Within MACE-MPA-0 (machine-learned potential), V_Ni^{×} in rhombohedral NiAu in R-3m, rhombohedral (supercell of 32 atoms, under gold-rich conditions) is found to have an energy of formation of 0.85 eV.
V_C^{×} in tetragonal Si5C in I-4m2, tetragonal (supercell of 30 atoms, under silicon-rich conditions) was studied in DFT (LDA) (remark: doubtful: it includes the strain energy of another functional's geometry), where its energy of formation equals 2.04 eV.
Within DFT (LDA), Si_Sn^{×} in orthorhombic Si5Ge4Sn in Imm2, orthorhombic (50-atom supercell, elemental reference states) (remark: doubtful: it includes the strain energy of another functional's geometry) is found to have an energy of formation of -0.27 eV.
O_i^{×} in tetragonal KLiTe in P4/nmm, tetragonal ((001) biaxial strain ε = -1%, 24-atom cell, relative to the pure elements) was studied in DFT-PBE, where its energy of formation equals -1.18 eV.
V_N^{×} (site 15 of 16) in triclinic Si5Ge7N16 in P1, triclinic (28-atom supercell, elemental reference states) was studied in SCAN (remark: doubtful: it includes the strain energy of another functional's geometry), where its energy of formation equals 3.83 eV.
V_Se^{×} (site 2 of 3) in trigonal Hf2TiSe6 in P-3m1, trigonal (36-atom supercell, elemental reference states) was studied in PBE+D3(BJ), where its energy of formation equals 2.75 eV.
Within SevenNet-0 (machine-learned potential), V_P^{×} (next to 3 P and 1 Ta) in monoclinic TaP4 in C2/c, monoclinic (supercell of 30 atoms, under tantalum-rich conditions) is found to have an energy of formation of 0.76 eV.
Within DFT-PBEsol, V_Zn^{×} in orthorhombic zinc silicon diarsenide in I2_12_12_1, orthorhombic (-1% biaxial epitaxial strain on (100) (ordered-phase indexing), 32-atom simulation cell, elemental phases as reference) is found to have an energy of formation of 2.04 eV.
Within DFT-PBE, V_O^{×} (next to 2 Mg and 2 Si) in rhombohedral magnesium metasilicate in R32, rhombohedral (40-atom supercell, elemental reference states) is found to have an energy of formation of 6.02 eV.
Ga_Sb^{×} (site 3 of 3) in monoclinic In4GaAs2Sb3 in Cm, monoclinic (30-atom supercell, elemental reference states) was studied in DFT-PBEsol (remark: doubtful), where its energy of formation equals 1.12 eV.
Within DFT-PBEsol, Hf_Nb^{×} in trigonal HfTaNbC3 in P3m1, trigonal (24-atom supercell, elemental reference states) is found to have an energy of formation of -0.85 eV.
Within DFT-PBE, C_i^{×} in tetragonal MoCrAl in I4mm, tetragonal (27-atom supercell, elemental reference states) (remark: doubtful) is found to have an energy of formation of 0.12 eV.